Simulation summary

monoclinic Dy$_{2}$OS$_{2}$ [P2$_{1}$/c, no. 14], dysprosium self-interstitial by r²SCAN with HSE06 band edges (remark: further charges may be stable) -> FWHM at 300 K of the luminescence from hole capture by a centre of charge +2 0.36 eV
Cu6TaNbSe8 [F-43m], Pr on Cu's site, in the growth that favours it most by r²SCAN with HSE06 band edges (remark: further charges may be stable) -> midgap formation energy 3.12 eV
Y3AlO6 [Cmc21], Y vacancy, site 8b at 0.19 0.39 0.04 by r²SCAN with HSE06 band edges -> double acceptor level (−2/−1) above E$_{v}$ 1.89 eV, double acceptor level (−2/−1) below E$_{c}$ 4.18 eV, triple acceptor level (−3/−2) above E$_{v}$ 1.91 eV, triple acceptor level (−3/−2) below E$_{c}$ 4.17 eV
AlB2-type zirconium boride [P6/mmm, no. 191], migration of the boron vacancy, path: the easiest by r²SCAN on a learned potential's paths -> barrier height for migration 2.00 eV
monoclinic Ba$_{3}$SnP$_{3}$ [P2$_{1}$/c, no. 14], (010) surface, Sn-terminated, with P beneath, from the bulk band edges by DFT-HSE06 -> ionization potential (IP) 3.74 eV
orthorhombic hafnium zirconate [Cmmm, no. 65], substitutional phosphorus impurity at the zirconium site, in the growth regime where the defect forms most readily by r²SCAN with HSE06 band edges -> formation energy at the VBM for charge state 0 3.85 eV, formation energy at the VBM for charge state -1 6.83 eV
orthorhombic Sc$_{2}$TeSe$_{2}$ [Immm, no. 71], tellurium self-interstitial by DD-RSH-CAM -> acceptor level (−1/0) above E$_{v}$ 1.43 eV, acceptor level (−1/0) below E$_{c}$ 0.08 eV
monoclinic Cu$_{2}$CdSiTeSe$_{3}$ [Cm, no. 8], (11$\bar{1}$) surface, terminated by a half-occupied layer of Cd, with Se beneath, from the bulk band edges by DFT-r2SCAN -> EA 4.35 eV
Fe$_{0.125}$Ga$_{0.875}$As [F$\bar{4}$3m, no. 216], randomly substituted solid solution by DFT-r2SCAN (remark: HSE06's gap comes out narrower than the semilocal one, so one of them is wrong) -> site-averaged size of the atomic-sphere spin moment on iron 3.44 μ_B
ZnGeAsP [R3m], (10-11) surface, ending in half a plane of Ge over P by DFT-r2SCAN -> electron work function 4.62 eV
tetragonal AISe, silver self-interstitial by r²SCAN+rVV10 with HSE06 band edges -> donor level (0/+1) above E$_{v}$ 0.92 eV, donor level (0/+1) below E$_{c}$ 0.01 eV
Cu2CdSnTe3S [Cm], self-trapped electron by r²SCAN+rVV10 (remark: no self-trapped carrier was found) -> polaron binding energy 0.00 eV